formula & symmetry & case & theory & result & experimental value \\
\hline
V2O5 & P6/mmm & - & G0W0 from r2SCAN, with spin-orbit coupling where it matters, at 300 K & n-type DOS effective mass md* at the G₀W₀ level 3.70 mₑ & - \\
LiYMgWN4 & I-4 & - & r2SCAN meta-GGA & formation energy per atom -1.12 eV per atom & - \\
Ca2AgNi2V2O8(AsO4) & P2_1/c & temperature: 300 & Boltzmann equation in r2SCAN+U & mean phonon Γ/ω (r2SCAN+U, 300 K) 4.1 %; relative coherence contribution to the lattice thermal conductivity at room temperature (r2SCAN+U) 56 % & - \\
α-quartz GeO2 & P3221 & - & HSE06 hybrid DFT & computed E_gap 5.48 eV & band gap = 6.6 eV (hexagonal, quartz type) \\